Simulation summary

Compound	Symmetry	Functional	Plasma frequency [eV]	Rms Fermi velocity [×10⁵ m/s]	Resistivity times mean free path [×10⁻¹⁶ Ω m²]	Lowest plasma frequency [eV]	Highest plasma frequency [eV]	Resistivity times mean free path along best axis [×10⁻¹⁶ Ω m²]
Sc5Mg2Pd2In	P4/mbm	DFT (r2SCAN)	2.60	2.85	23.4	1.92	3.59	15.1